{"formula": "interstitial O defect in the near-interface region of an amorphous HfO2/monolayer MoS2 stack", "case": "a-HfO2 side, 5.5 Å from interface 1, nearest neighbors 1 Hf and 1 O (q = +1), 3 Hf (q = -2)", "xc": "HSE06+D3(BJ)", "remark": "one site in one model; includes a wider rearrangement of the stack; the defect moves or rebonds away from this site; its depth differs with its charge; this method missed its lab check", "transition level above valence band of monolayer MoS2 (0/-2) [eV]": 1.12, "transition level below conduction band of monolayer MoS2 (0/-2) [eV]": 1.00, "transition level above valence band of amorphous HfO2 (0/-2) [eV]": 1.98, "transition level below conduction band of amorphous HfO2 (0/-2) [eV]": 3.58}